According to HSE06, substitutional N on the O site near the interface of SiO2 on the polar faces of GaN (depth 6.0 Å in a-SiO2 from interface 2 with the N face (000-1) of GaN, site with 2 Si neighbours) (remark: one site in one model; includes a wider rearrangement of the stack; not converged with the cell's size; this method missed its lab check) has a transition level above valence band of GaN (+2/0) of 1.31 eV, a transition level below conduction band of GaN (+2/0) of 1.90 eV, a transition level above valence band of amorphous SiO2 (+2/0) of 2.33 eV and a transition level below conduction band of amorphous SiO2 (+2/0) of 5.14 eV.
According to HISS, nitrogen vacancy near the HfO2/GaN(0001) interface (interface 1 (HfO2 on Ga-polar GaN(0001)), 1.5 Å into the GaN) (remark: one site in one model; one charge is only metastable; the defect moves or rebonds away from this site; includes a wider rearrangement of the stack; the same calculation in HSE06 missed its lab check) has a transition level above valence band of GaN (+1/0) of 5.33 eV and a transition level above valence band of GaN (+1/-1) of 4.25 eV.
According to r²SCAN, a vacant N site near the interface of Si3N4 on both polar faces of GaN (3.4 Å from the Ga-face GaN (0001) interface (interface 1) into the amorphous Si3N4) (remark: one site in one model; one charge is only metastable; the same calculation in HSE06 missed its lab check) has a transition level above valence band of GaN (0/-1) of 2.64 eV.
According to HSE06, oxygen vacancy near the Al2SiO5/GaN(0001) interface (interface 2: N-polar GaN (000-1) vs. amorphous Al2SiO5, site 3.7 Å inside the Al2SiO5, bonded to 1 Al + 1 Si) (remark: one site in one model; one charge is only metastable; includes a wider rearrangement of the stack; not converged with the cell's size; a lower structure may be missing; this method missed its lab check) has a transition level above valence band of GaN (+2/+1) of 3.64 eV, a transition level below conduction band of GaN (+2/+1) of -0.43 eV, a transition level above valence band of amorphous Al2SiO5 (+2/+1) of 4.54 eV and a transition level below conduction band of amorphous Al2SiO5 (+2/+1) of 1.18 eV.
According to HISS, Si on Ga's site with added H near the interface of Al2O3 on GaN(0001) (0.9 Å into the GaN from interface 1, the Ga face, (0001), of GaN against Al2O3) (remark: one site in one model; a metastable level in HSE06; the passivant doesn't stay bonded at the defect; the same calculation in HSE06 missed its lab check) has a transition level above valence band of GaN (+1/0) of 1.32 eV.